DFT results

Crystal	Symmetry	System	Theory	Remark	Eigenvalue of A(²⁹Si) closest to zero [MHz]	Middle principal silicon-29 HFC value by magnitude [MHz]	²⁹Si HF tensor principal value Aii (largest in magnitude) [MHz]
diamond cubic silicon	Fd-3m	substitutional W, charge 0, spin 1, about Td symmetry, nucleus: Si with 4 Si at 2.36 Å, 3.88 Å from the atom with the most spin, mean of 12 alike	HSE06	the isotropic part lacks core polarization	-16.1	-16.1	-19.4